DFT results

uncovered (111) face of iridium, band of the antisymmetric Ir-N stretch of NH2 bonded to two Ir (2 modes per cell) at the reacting site after the step N2H4 → NH2* + NH2* (N2H4 dissociates at its N-N bond), 1.0 nm² per periodic cell by rev-vdW-DF2 (remark: the product may have lower forms) → average interatomic distance in the bonds that stretch 2.101 Å